Calculated properties

- β-Si3N4(0001) with 6.0 NH2 and 6.0 NH per nm², etch step (*N)2(*NH)Si(NH2) + HF(g) + MeOH(g) → (*N)2(*NH)SiF + CH3OH(g) + NH3(g) (HF replacing NH2, with MeOH as the proton's relay), 1.50 nm² cell: r²SCAN+rVV10 (remark: a proton is already shared or passed in the adsorbed state; other bonds change too) zero-point correction to the co-adsorption energy of both molecules before reaction 0.14 eV